crystal; case; method; remark; result
amorphous InGaZnO4 (cooled at 3 K/ps); "Ga atom (bonded to 5 O; 3.71 Å from the defect) at an O vacancy (charge +2; the missing O was bonded to 2 Ga and 1 Zn; nearest metals Ga at 1.9 Å, Ga at 2.0 Å, Zn at 2.7 Å, Zn at 2.8 Å and Zn at 3.2 Å)"; LAK on r²SCAN geometries; "such values missed their lab check; a learned potential made the glass; the sign means little, as η is near 1"; ⁷¹Ga quadrupolar coupling constant C_Q 15.7 MHz
a-GaZnO (Ga:Zn = 5:1); "Ga atom (bonded to 5 O; to 4 O without the defect; 2.30 Å from the defect) at interstitial H (charge -1; as a hydroxyl; nearest metals Ga at 2.3 Å, Ga at 2.4 Å, Ga at 2.4 Å, Ga at 2.9 Å and Ga at 3.0 Å)"; LAK on r²SCAN geometries; "such values missed their lab check; a learned potential made the glass; metals trap two of the electrons, and in HSE06 such forms are almost never as stable as charge +1"; ⁷¹Ga quadrupolar coupling constant C_Q 12.5 MHz
a-InGaO (In:Ga = 1:2); "Ga atom (bonded to 5 O; 3.93 Å from the defect) at interstitial H (charge +1; as a hydroxyl; nearest metals Ga at 2.5 Å, Ga at 2.6 Å, In at 2.7 Å, Ga at 2.7 Å and In at 2.9 Å)"; HSE06 on r²SCAN geometries; "such values missed their lab check; a learned potential made the glass; includes a lasting rearrangement of the glass"; ⁷¹Ga quadrupolar coupling constant C_Q 19.3 MHz
a-InGaO (In:Ga = 3:1); "Ga atom (bonded to 5 O; 3.28 Å from the defect) at interstitial H (charge -1; as a hydroxyl; nearest metals In at 2.7 Å, In at 2.7 Å, In at 2.7 Å, Ga at 2.8 Å and In at 3.2 Å)"; HSE06 on r²SCAN geometries; "such values missed their lab check; a learned potential made the glass; metals trap two of the electrons, and in HSE06 such forms are almost never as stable as charge +1; includes a lasting rearrangement of the glass"; ⁷¹Ga quadrupolar coupling constant C_Q -20.3 MHz
amorphous In-Ga-Zn oxide (In:Ga:Zn = 1:2:1); "Ga atom (bonded to 4 O; 2.79 Å from the defect) at interstitial H (charge -1; as H on metal; nearest metals Ga at 1.6 Å, Ga at 2.4 Å, Ga at 2.7 Å, Ga at 2.8 Å and Zn at 3.4 Å)"; r²SCAN; "such values missed their lab check; a learned potential made the glass; usually not the lowest form at this charge"; "⁷¹Ga quadrupolar coupling constant C_Q 24.4 MHz; EFG asymmetry parameter η 0.79"
amorphous Ga-Zn oxide (Ga:Zn = 2:1); Ga atom (bonded to 5 O at 1.88 to 2.03 Å), defect-free, quenched sample 2; r²SCAN; "such values missed their lab check; a learned potential made the glass"; "⁷¹Ga quadrupolar coupling constant C_Q -11.9 MHz; EFG asymmetry parameter η 0.45"
amorphous 1:1:4 indium-gallium-zinc oxide; "Ga atom (bonded to 4 O; 3.22 Å from the defect) at an O vacancy (charge +2; the missing O was bonded to 2 Ga and 1 Zn; nearest metals Zn at 2.6 Å, Ga at 3.0 Å, Zn at 3.1 Å, Ga at 3.1 Å and In at 3.1 Å)"; r²SCAN; "such values missed their lab check; a learned potential made the glass; includes a lasting rearrangement of the glass; the sign means little, as η is near 1"; "⁷¹Ga quadrupolar coupling constant C_Q -10.4 MHz; EFG asymmetry parameter η 0.98"
a-InGaO (In:Ga = 1:5); "Ga atom (bonded to 5 O; 3.57 Å from the defect) at interstitial H (charge -1; as a hydroxyl; nearest metals Ga at 2.5 Å, In at 2.6 Å, Ga at 2.7 Å, Ga at 3.0 Å and Ga at 3.1 Å)"; LAK on r²SCAN geometries; "such values missed their lab check; a learned potential made the glass; metals trap two of the electrons, and in HSE06 such forms are almost never as stable as charge +1"; ⁷¹Ga quadrupolar coupling constant C_Q -17.8 MHz
amorphous 2:1:1 indium-gallium-zinc oxide; Ga atom (bonded to 4 O at 1.82 to 1.94 Å), undefected host, quenched structure no. 2; r²SCAN; "such values missed their lab check; a learned potential made the glass"; "⁷¹Ga quadrupolar coupling constant C_Q 18.4 MHz; EFG asymmetry parameter η 0.75"
amorphous 4:2:3 indium-gallium-zinc oxide; Ga atom (bonded to 4 O at 1.82 to 1.85 Å), undefected host, quenched structure no. 2; r²SCAN with semicore states; "such values missed their lab check; a learned potential made the glass"; ⁷¹Ga quadrupolar coupling constant C_Q 7.4 MHz
amorphous Ga-Zn oxide (Ga:Zn = 1:1); "Ga atom (bonded to 4 O; 3.38 Å from the defect) at interstitial H (charge -1; as H on metal; nearest metals Zn at 1.7 Å, Zn at 1.8 Å, Ga at 2.5 Å, Zn at 3.1 Å and Ga at 3.3 Å)"; r²SCAN; "such values missed their lab check; a learned potential made the glass; usually not the lowest form at this charge"; "⁷¹Ga quadrupolar coupling constant C_Q -16.7 MHz; EFG asymmetry parameter η 0.27"
Ga2O3 (amorphous); "Ga atom (bonded to 5 O; 3.75 Å from the defect) at an O vacancy (charge 0; the missing O was bonded to 3 Ga; nearest metals Ga at 1.3 Å, Ga at 1.7 Å, Ga at 3.0 Å, Ga at 3.2 Å and Ga at 3.3 Å)"; r²SCAN; "such values missed their lab check; a learned potential made the glass; includes a lasting rearrangement of the glass"; "⁷¹Ga quadrupolar coupling constant C_Q -17.3 MHz; EFG asymmetry parameter η 0.57"
amorphous In-Ga-Zn oxide (In:Ga:Zn = 10:1:1); Ga atom (bonded to 6 O at 1.97 to 2.05 Å), defect-free, quenched sample 3; r²SCAN with semicore states; "such values missed their lab check; a learned potential made the glass"; ⁷¹Ga quadrupolar coupling constant C_Q -12.2 MHz
amorphous 3:1:1 indium-gallium-zinc oxide; "Ga atom (bonded to 5 O; 3.55 Å from the defect) at interstitial H (charge +1; as a hydroxyl; nearest metals In at 2.4 Å, In at 2.5 Å, In at 2.6 Å, Ga at 3.1 Å and In at 3.1 Å)"; LAK on r²SCAN geometries; "such values missed their lab check; a learned potential made the glass"; ⁷¹Ga quadrupolar coupling constant C_Q 14.8 MHz
a-InGaO (In:Ga = 1:1); "Ga atom (bonded to 4 O; 2.78 Å from the defect) at interstitial H (charge +1; as a hydroxyl; nearest metals In at 2.6 Å, In at 2.7 Å, Ga at 2.8 Å, In at 2.8 Å and Ga at 2.9 Å)"; r²SCAN; "such values missed their lab check; a learned potential made the glass"; "⁷¹Ga quadrupolar coupling constant C_Q -13.5 MHz; EFG asymmetry parameter η 0.60"
amorphous 1:3:2 indium-gallium-zinc oxide; Ga atom (bonded to 4 O at 1.84 to 1.88 Å), undefected host, quenched structure no. 7; LAK on r²SCAN geometries; "such values missed their lab check; a learned potential made the glass"; ⁷¹Ga quadrupolar coupling constant C_Q -16.8 MHz